With GGA-PBEsol, we obtain for a trigonal C2 S2 Ti3 Zr1(11-20) slab [P3m1] (8.1 Å film) a surface energy of 2.46 J m⁻².